Calculated properties

Q: What does PBE+D3(BJ) give for a neutral selenium vacancy (site 2 of 3) in ZrSe$_3$ [P2$_1$/m, no. 11] (supercell size: 32 atoms, chemical potential limit: Zr-rich)?
A: The formation energy E$_f$ is -0.7 eV.

Task: estimate the GGA-PBEsol result for the neutral oxygen self-interstitial in trigonal LiNbO$_3$ (40-atom cell, μ$_i$ = μ$_i$(pure element)).
Answer: formation energy E$_f$ 1.5 eV